AuInSb (gold indium antimonide) (F-43m) was studied in PBEsol, where its wavenumber of the lowest-lying optical phonon at the Brillouin zone centre (negative if imaginary) equals 93.94 cm^-1.
Within HSE06, substitutional Pb on the W site (Pb(W)) in hexagonal tungsten carbide (P-6m2) (substitution level 1/18) is found to have a ΔE_sub of 8.45 eV.
Within PBEsol, substitutional Hf on the Ti site (Hf(Ti)) in TiIrCo2 intermetallic (P4/mmm) (substitution level 1/8) is found to have a density of states within about 0.4 eV of the Fermi energy of 1.159 states/eV per atom.
Within PBEsol, a neutral N vacancy (Vac(N)) (next to 6 Hf) in Hf2VN3 (hafnium vanadium nitride) (P-3m1) (supercell of 24 atoms) (remark: doubtful) is found to have a density of states within about 0.4 eV of the Fermi energy of 0.496 states/eV per atom, a spin polarisation of the electronic states near the Fermi level of 19.20 %, a net spin magnetization integrated over the cell of 1.2 μB and a maximum spin magnetic moment on a single atom of 1.078 μB.
Substitutional Cu on the Zn site (Cu(Zn)) (site 1 of 2) in MgCd3Zn2O6 (magnesium cadmium zinc oxide) (Pm) (substitution level 1/4) was studied in PBEsol, where its net spin magnetization integrated over the cell equals 1.031 μB and its maximum spin magnetic moment on a single atom equals 0.562 μB.
Cs5KS6 (cesium potassium sulfide) (Amm2) was studied in TPSS (remark: doubtful: it includes the strain energy of another functional's geometry), where its KS–CsS mixing energy (P-62m endmembers as reference) equals 1.984 meV atom⁻¹.
Within PET-MAD-S 1.6+D3(BJ) (machine-learned potential), the SrBiBS4 (110) surface (C2/m) (11.2 Å thick) (remark: doubtful: the cell, or its vacuum, may be too small for this result) is found to have a surface energy of 0.50 J/m².
Within PBEsol, substitutional Cl on the F site (Cl(F)) (2-fold site) in LiTl4F5 (lithium thallium fluoride) (I4/m) (substitution level 1/15) is found to have an a of 9.408 Å, a lattice parameter c of 4.153 Å, a mean distance between the dopant and its 2 nearest neighbours of 2.335 Å and a relative variation of the volume per atom of 3.819 %.
Within HSE06, the (11-20) facet of RuIrNi2Al4 intermetallic (R-3m) (6.2 Å thick) (remark: doubtful: it includes the strain energy of another functional's geometry) is found to have a surface energy of 1.86 J/m².
The (010) facet of Ti6O (titanium oxide) (Cmmm) (12.2 Å thick) was studied in PBEsol, where its work function Φ equals 3.58 eV.
Within rVV10, a 2D form of ordered GaTe0.5S0.5 (C2/m) (N = 2 layers) is found to have a reciprocal of the direction-averaged inverse hole effective mass of 1.817 m_0.
Within HSE06, the (10-10) facet of YbPdPb intermetallic (P-62m) (13.5 Å thick) (remark: doubtful) is found to have a density of states within about 0.2 eV of the Fermi energy of 0.415 states/eV per atom.
Within r²SCAN, the Cs2SnBr4I2 (100) surface (I4/mmm) (7.9 Å thick) is found to have an IP of 6.62 eV.
Within rev-vdW-DF2, a neutral Zn antisite on the Ti site (Zn(Ti)) (site 3 of 3) in Ti5Ir6Zn intermetallic (C2/m) (pure-element reservoirs, 24-atom supercell) (remark: doubtful: it includes the strain energy of another functional's geometry) is found to have an E_f of 0.43 eV.
Sc2Zr3N4 (scandium zirconium nitride) (P-3m1) was studied in r²SCAN, where its theoretical bandgap equals 0.00 eV.
Substitutional Ge on the Ga site (Ge(Ga)) in Ba2GaSn6 intermetallic (Fm-3m) (substitution level 1/4) was studied in optB88-vdW (remark: doubtful: it includes the strain energy of another functional's geometry), where its ΔE_sub equals 0.38 eV.